silicon (Si), H_i-Au_Si associate, charge +1, spin 1/2, about C1 symmetry, nucleus: H with 1 Si at 1.65 Å and 1 Au at 1.73 Å, part of the defect, 2.83 Å from the atom with the most spin | PBEsol on HSE06 geometries | isotropic component of the ¹H hyperfine tensor -6.77 MHz | T(¹H) (A∥ = A_iso + 2T) 2.03 MHz | net unpaired spin inside the atomic Voronoi polyhedron 0.023 electrons
Ti-substituted wurtzite Al0.67Sc0.33N (cation-site fraction 12.5%) with compensating cation vacancies (cation-site fraction 4.17%), σ = 0, monodomain, single SQS configuration, Al24Sc16Ti6N48 | HSE06 hybrid DFT (remark: not checked against measurements) | e33 piezoelectric coefficient 3.56 C/m² | e31 piezoelectric coefficient -0.62 C/m² | e15 piezoelectric coefficient -0.09 C/m² | e31,eff of a substrate-clamped thin film -4.00 C/m²
AlH(CH3)2* → AlH(CH3)* + CH3* on the Al/Sc-terminated Al3Sc(111) surface with 16.4 preadsorbed Al atoms/nm², 1.16 nm² surface supercell | harmonic transition-state theory on r²SCAN+rVV10//rev-vdW-DF2 (remark: the same calculation in rev-vdW-DF2 missed its lab check on clean surfaces' barriers; the surface itself rearranges; an adsorbed state may be short-lived; counts from the reactant's rearranged layer) | log10 kb (s⁻¹ per site, unit coverages) at 300 °C 10.5
low-density amorphous InGaZnO4 (5.24 g/cm³), In atom (with a share of the trapped electrons; neighbours O at 2.07, 2.13 and 2.21 Å; nearest metal In at 2.84 Å; 1.78 Å from the defect) at an O vacancy holding one H (charge -1; as H on metal; the missing O was bonded to 2 In and 1 Zn; nearest metals In at 1.6 Å, In at 1.8 Å, Zn at 2.2 Å, Zn at 2.6 Å and In at 3.4 Å) | r2SCAN meta-GGA (remark: such values missed their lab check, which had only other elements; a learned potential made the glass; metals trap two of the electrons, and in HSE06 such forms are almost never as stable as charge +1) | ¹¹⁵In quadrupolar coupling constant C_Q 201 MHz | asymmetry ηQ of the quadrupole coupling tensor 0.83
clean α-Al2O3(0001) surface, F atom (in F4Mo; bonded to Mo, and to Al of the surface) of reacted MoF6 (split into F4Mo (on Al and O) and 2 × F (on Al)), areal coverage of 0.73 per square nanometer | PBEsol ΔSCF on r²SCAN+rVV10 geometries (remark: its lab check passed, but had no case like this; other products may be lower) | F 1s BE (vs. E_vac of the adsorbate-free surface, one-point calibration to experiment) 691.04 eV
gallium arsenide (GaAs) (F-43m), Sn solute atom at an Ga lattice site, coherent TB on (111),, rotation-type twin, total supercell charge +1 | r²SCAN (VASP) (remark: not checked against measurements; uncertain by about 0.005 eV from the potential step across the fault) | dopant segregation energy at the site closest to the fault plane, taken from the side of the polar fault with the lower dopant energy, negative values meaning segregation is favored -0.028 eV
the gas-phase dissociative ionization e⁻ + Ga(tBu) → Ga + tBu⁺ + 2 e⁻ | B2GP-PLYP-D3(BJ)//ωB97X-D3(BJ) (remark: not checked against measurements) | thermochemical threshold Eth(0 K) 8.91 eV
a single Ru adatom on Ta(110) with Sb in a quarter of its top layer | transition-state theory on PBEsol with r²SCAN+rVV10's prefactor (remark: not checked against measurements; probably depends on the cell's size; the added element's arrangement is assumed) | k_hop per path along the easiest direction (T = 25 °C) 7.9e-07 s⁻¹ | k_hop per path along the easiest direction (T = 100 °C) 0.0042 s⁻¹ | k_hop per path along the easiest direction (T = 250 °C) 75 s⁻¹ | k_hop per path along the easiest direction (T = 400 °C) 17000 s⁻¹
amorphous Si3N4 surface with 4.3 NH2 nm⁻² and 4.3 NH nm⁻², reaction Ru(PhEt)(Et-chd) → Ru(PhEt)* + Et-chd (Ru(PhEt)(Et-chd) = (1-ethyl-1,4-cyclohexadiene)(ethylbenzene)ruthenium) at a full inhibitor layer of acetylacetone (enol) (bound by Hacac + NH2* → C5H7O2* + NH3; 3.4 per nm²), less one molecule per cell,, 1.16 nm² surface unit cell | optB88-vdW//r²SCAN+rVV10 (remark: not checked against measurements; from a constrained structure, not a true saddle; its edge-sharing tetrahedra may be unusually reactive; one patch of a glass that a learned potential made; the slab has a lower form) | transition-state energy relative to the separated reactants -0.15 eV | activation energy from the adsorbed state 0.97 eV | increase in TS energy caused by the inhibitor, relative to the uninhibited surface, each at its best site -1.10 eV
low quartz (silica), N_O-B_Si associate, charge -1, spin 1/2, about C1 symmetry, nucleus: B with 3 O at 1.47 Å and 1 N at 1.53 Å, part of the defect, 1.53 Å from the atom with the most spin | PBEsol on HSE06 geometries | ¹¹B Fermi contact term A_iso -19.1 MHz | A_dip(¹¹B) (A∥ = A_iso + 2A_dip) 2.77 MHz | CQ(¹¹B) -0.64 MHz | net unpaired spin inside the atomic Voronoi polyhedron -0.003 electrons
aqueous Si-N bond scission in Si(NH2)2(OH)-N(SiH3)2 (a cluster representing silicon nitride) by HF in the presence of H3O⁺, 3 more waters included explicitly, 1 mol dm⁻³ etchant with its components already associated, proceeds associatively | LC-ωPBE-D3(BJ)/SMD//B3LYP-D4 (remark: this method missed its lab check) | G(reactant complex) − G(separated reactants) at 25 °C -16.1 kJ/mol | free energy of TS1 (Si–F formation with H transfer) relative to the isolated reactants at 25 °C -9.4 kJ/mol | ΔG for forming the first intermediate, an adduct, from the separate reactants at 25 °C -44.6 kJ/mol | TS2 free energy vs. free reactants (2 H transfers, 25 °C) -45.8 kJ/mol | ΔG(separated reactants → adduct Int2) at 25 °C -96.5 kJ/mol | G(TS3, Si-O forming) − G(separated reactants) at 25 °C -74.3 kJ/mol
4H-silicon carbide, N_C-As_Si associate, 4H polytype, charge +1, spin 1/2, on the hexagonal site of C and the quasi-cubic site of Si, about Cs symmetry, nucleus: C with 4 Si at 1.88 to 1.89 Å, 4.69 Å from the atom with the most spin | r²SCAN on HSE06 geometries (remark: in a test radical the isotropic part was over 25% off the all-electron value) | ¹³C Fermi contact term a 15.8 MHz | axial component b of the carbon-13 hyperfine tensor (A∥ = a + 2b) 1.73 MHz
gaseous VBr2, name: vanadium dibromide | ωB97X-D3(BJ) | zero point energy (ZPE) 0.042 eV
free-standing (011) slab of polar orthorhombic (Pca21) Hf0.5Zr0.5O2 with 12 cation layers, bulk polarization along c, layer-by-layer Hf/Zr ordering, no adsorbates, face labels follow the as-cut polarization | r²SCAN+rVV10 (remark: not checked against measurements) | parent-crystal ΔE vs. bulk monoclinic (P21/c) 38.7 meV per cation
gallium antimonide (GaSb) (F-43m), O_Sb at the ISF on the (111) plane, in the q = +1 charge state | PBEsol on r²SCAN geometries (remark: not checked against measurements) | dopant segregation energy at the site closest to the fault plane, taken from the side of the polar fault with the lower dopant energy, negative values meaning segregation is favored -0.042 eV
CuAu-ordered GaAlAs2 (P-4m2), S_As center, ordered alloy | r²SCAN with HSE06 band edges (remark: this method missed its lab check) | most positive stable charge state 1 e | lowest stable charge state 0.00 e
AlCl3 in the solid state, layered, space group C2/m, Z = 2 per primitive cell | PBE0-D4//rev-vdW-DF2 (remark: the same calculation in rev-vdW-DF2 missed its lab check on differences between like compounds; melting and decomposition are ignored) | log10 of the 25 °C saturation vapor pressure in Pa -5.0 | log10 of the 100 °C saturation vapor pressure in Pa -0.3 | log10 of the 150 °C saturation vapor pressure in Pa 1.9 | log10 of the 200 °C saturation vapor pressure in Pa 3.6 | equilibrium sublimation temperature at p = 1 Torr 429 K
free-standing (011) slab of polar orthorhombic (Pca21) HfO2 with 8 cation layers, slab at -3% equibiaxial strain, polar axis along [001], coverage of 1 OH⁻ (positive face) and 1 H⁺ (negative face) per 35 Å² | r²SCAN+rVV10 (remark: not checked against measurements; it may have no barrier to the lower form; only metastable) | surface stress along the 5.07 Å cell edge (tensile positive) 0.04 N/m | tension-positive surface stress at right angles to the cell's 5.07 Å side 4.83 N/m | magnitude of the surface stress fxy (x along the 5.07 Å cell edge) 0.09 N/m
solid In(C5H6ClO2)3 (C5H6ClO2 has SMILES CC(=O)C(Cl)=C(C)[O-]), molecular crystal, sp. gr. C2/c, Z(primitive) = 2, assumed isotypic with the Fe analogue | r²SCAN-D4//rev-vdW-DF2 (remark: the same calculation in rev-vdW-DF2 missed its lab check on differences between like compounds) | sublimation energy excluding zero-point and thermal contributions 142.8 kJ/mol | subl. enthalpy (298 K, ΔE_static − 2RT approximation) 137.9 kJ/mol | D4 London dispersion contribution to the sublimation energy (no vibrations) 92.3 kJ/mol
gas-phase dissociation GaMe(nPr) → GaMe + nPr | B2GP-PLYP-D3(BJ)//ωB97X-D3(BJ) (remark: not checked against measurements) | energy required to break the bond at T = 0 K 1.23 eV
c-boron phosphide, Ti_B center, μi = μi(pure element) for every species | rev-vdW-DF2 with HSE06 band edges (remark: not converged with the cell's size; not checked against measurements) | formation energy for EF in the middle of the band gap 3.75 eV | q minimizing the formation energy E_f(q) at EF = Eg/2 above the VBM 1 e
gas-phase dissociation ZnCl(OEt) → Zn(OEt) + Cl | CCSD(T)//ωB97X-D3(BJ) (remark: not checked against measurements) | energy required to break the bond at T = 0 K 4.55 eV
amorphous silicon oxycarbide with 9% C and no H (modelled as Si42C10O64), reaction Si-C + NH3 → Si-NH2 + H-C of one molecule with one Si-C bond, at one 1.89 Å bond picked as typical, with the attacked Si bonded to 2 O and 2 C, and the leaving C to 4 Si at angles of 84°, 103° and 112° to the bond, with the molecule beside it, before it reacts | r²SCAN+rVV10 (remark: the glass is a bond-switching model; other bonds change too) | Si···C separation of the attacked centre and the leaving atom 1.88 angstrom | Si(attacked)–N(molecule) distance 3.62 angstrom | N(molecule)–H(transferred) distance 1.02 angstrom | distance d(C–H) between the leaving and transferred atoms 4.82 angstrom
amorphous InGaZnO_x (In/Ga/Zn molar ratio 10/1/1), In atom (bonded to 7 O at 2.07 to 2.50 Å), sample 3, generated by quenching, no defect introduced | LAK on r²SCAN geometries (remark: such values missed their lab check, which had only other elements; a learned potential made the glass) | ¹¹⁵In quadrupolar coupling constant C_Q -235 MHz